compound  symmetry  functional  atomic volume [Å³/atom]
Mg6CoFe16CrO31N  No. 1  r2SCAN  10.6
BaNiInO4  No. 14  r2SCAN+U  12.8